Task: estimate the PBEsol result for the point defect Se_{Cl} in Br2 Cl1 H1 K4 (space group P2/m, No. 10) (on 1 of 4 sublattice sites) (remark: doubtful: differences from other cells or methods may come from unequal k-meshes, smearings or other settings).
Answer: largest on-site spin moment 0.490 μ_B